optB88-vdW predicts that tetragonal AgLi5O2S (No. 123) (+0.75% uniaxial strain along [100]) has an electron band mass of 0.96 mₑ. GGA-PBEsol gives InB2P3 (Imm2) a crystallographic density Dx of 4.203 g/cm^3, a nearest-neighbor distance averaged over all atoms of 2.066 Å, a lattice parameter along the a axis of 3.408 Å, a lattice parameter b of 10.45 Å, a c lattice constant of 5.087 Å and an average B-site bond length (4 nearest neighbors) of 2.012 Å. GGA-PBEsol predicts that VWN2 (Amm2) has a lattice parameter along the a axis of 2.804 Å, a lattice parameter b of 5.473 Å, a c lattice constant of 9.680 Å, a crystallographic density Dx of 11.75 g/cm^3, a nearest-neighbor distance averaged over all atoms of 2.097 Å and a d_min(N–first shell) of 2.087 Å. DFT-LDA gives a two-dimensional (2D) nanosheet of MoS2 an electron affinity (EA) of 4.16 eV.